DFT results

Calculations on the (100) surface plane of PtAg₃ intermetallic [#139] (8.1 Å thick layer) with LDA yield a density of states within about 0.2 eV of the Fermi level of 0.316 states/eV per atom.
Calculations on a slab model of the (100) surface of Rh₄NiZn intermetallic (film thickness ~13 Å, plane indexed on the ordered lattice) with PBEsol yield a lattice constant a of 4.565 Å, a lattice constant b of 7.866 Å, a mean distance to the nearest neighbour of 2.589 Å and a height between the outermost atoms of 11.17 Å.
With PBEsol, we obtain for chromium cobalt gallium sulfide (Cr₄CoGaS₈) [#216] (remark: doubtful: the moment doesn't fit the electron count, so bands are partly filled on this k-mesh) a largest spin moment on one atom of 2.639 μB.
With r2SCAN, we obtain for a neutral yttrium-on-aluminum antisite (YAl) (site 2 of 3) in CaY₂Al₉ intermetallic [#166] (supercell size: 48 atoms) a density of states within about 0.4 eV of the Fermi level of 0.428 states/eV per atom.
Calculations on a slab model of the (100) surface of silver germanide (Ag₈Ge) (around 9 angstroms thick, outermost silver swapped out for zinc) with HSE06 (remark: doubtful) yield a work function of 3.95 eV.
With PBEsol, we obtain for a neutral Au vacancy in AuAg2In [P-3m1] (36-atom cell) (remark: doubtful) a density of states within about 0.4 eV of the Fermi level of 0.288 states/eV per atom.
Calculations on the (001) surface plane of BaPt₄In₆ intermetallic [#121] (5.0 Å thick layer) with r²SCAN+SOC yield a density of states within about 0.2 eV of the Fermi level of 0.585 states/eV per atom.
With HSE06+D3, we obtain for In2TeSe [Cm] a mean spacing of the layers of 5.109 Å.
With PBEsol+D3(BJ), we obtain for ordered Zn₂PBr₀.₅Cl₀.₅ [#82] a hole mass (harmonic mean over directions) of 0.709 m_e and an energy of mixing from Zn2PBr and Zn2PCl in the I-42d structure of 2.837 meV/atom.
Calculations on the (010) surface plane of monoclinic wolframite-type CuO₄W [#13] (16.6 Å thick layer) with HSEsol (remark: not the ground state) yield an electron affinity of 6.51 eV.
With r2SCAN, we obtain for a slab model of the (110) surface of ordered Zr₀.₅Ti₀.₅Pd (slab thickness of about 13 Å, indexed in the ordered cell, Pd atoms nearest the surface replaced with Pt) a density of states within about 0.2 eV of the Fermi level of 0.873 states/eV per atom.
With LDA, we obtain for a sheet of CdCl2-type CoCl2 [R-3m] (2 layers) a cleavage energy of 0.13 J/m².
Calculations on the (10-10) surface of kotulskite (PdTe) [P63/mmc] (3.6 Å film) with PBEsol yield a work function of 4.68 eV.
Calculations on Mo substituting for Nb in TiNbCN [I41md] (1 in 8) with PBEsol yield a density of states within about 0.4 eV of the Fermi level of 0.364 states/eV per atom.
Calculations on the (010) surface plane of iron carbide (Fe₂C) [#57] (4.9 Å thick layer) with PBEsol yield a net magnetic moment of 1.04 μB per atom.
With PBEsol, we obtain for a neutral Ga vacancy (5-fold site) in La2Pd4Ga3Si [C222] (30-atom cell) a density of states within about 0.4 eV of the Fermi level of 0.565 states/eV per atom.